formula, symmetry, system, observed, functional, conduction band minimum below the vacuum level [eV]
InAl2N3, #156, "(11-20) surface, t_film = 6.5 Å", -, HSE06@PBE, 3.92
HgGeSe2, #31, "(100) surface, t_film = 7.8 Å", -, hybrid DFT (HSE06), 5.02
theta-Al2O3, -, "(100) surface, t_film = 17.3 Å", Al2O3 (amorphous): electron affinity 3 eV, HSE06@PBE, 2.10
TlAlPAs, #6, "(010) surface, t_film = 10.4 Å", -, HSE06+D3(BJ), 4.10